First-principles data

r2SCAN meta-GGA predicts that wurtzite Al₀.₈₃Sc₀.₁₇N doped with 12.5% Gd on the cation sites (σ = 0, single SQS configuration, Al₃₄Sc₈Gd₆N₄₈) (remark: not checked against measurements) has a lattice constant a of 3.285 Å and a lattice constant c of 5.085 Å.

r2SCAN+rVV10 gives adsorbed CO on clean NiAl(110) (undissociated, 1.08 molecules/nm²) (remark: this method missed its lab check) an adsorption energy (negative if bound) of -1.44 eV.

transition-state theory on ωB97M-V//r2SCAN+rVV10 gives the reaction Si-H* + HfCp(OMe)3 → Si-Hf(C5H5)(OMe)2* + MeOH (HfCp(OMe)3 = (cyclopentadienyl)trimethoxohafnium) on H/Si(100)-(2×1) at one H per dimer atom (in-plane cell area 1.18 nm², pressure of the gas 10 Pa) (remark: r2SCAN+rVV10 missed its lab check on sticking probabilities; with estimated vibrations) a log10 of the net rate per site in s⁻¹, ignoring competing reactions (150 °C) of -12.3, a log10 of the net rate per site in s⁻¹, ignoring competing reactions (250 °C) of -10.7, a log10 of the net rate per site in s⁻¹, ignoring competing reactions (350 °C) of -9.6 and a log10 of the net rate per site in s⁻¹, ignoring competing reactions (450 °C) of -8.8.

r2SCAN-D4//ωB97X-D3(BJ) predicts that the reaction SiF₂(OH)(g) + e⁻ → SiF₂⁺(g) + OH(g) + 2e⁻ (remark: not checked against measurements) has a thermochemical threshold energy at 0 K of 14.08 eV.